First-principles data

Task: estimate the transition-state theory on optB88-vdW//r2SCAN+rVV10 (no better than guessing on published processes) result for the initial uptake of Mo(CO)6 after the inhibitor 1,3-dimethylimidazol-2-ylidene (100 Pa; a layer with a one-molecule gap in each cell wherever it stays) on bare W(110) versus amorphous Si3N4 with 4.3 NH2 and 4.3 NH per nm² (precursor at 10 Pa) (remark: r2SCAN+rVV10 missed its lab check on sticking probabilities; first steps on ideal surfaces, not a film's selectivity; one patch of a glass that a learned potential made; the slab has a lower form; this approach missed its lab check on selectivity; uptake on W(110) may be too high).
Answer: log10 of the uptake rate on W(110) over that on Si3N4 (150 °C) 10.4, log10 of the uptake rate on W(110) over that on Si3N4 (250 °C) 9.2 and log10 of the uptake rate on W(110) over that on Si3N4 (350 °C) 8.4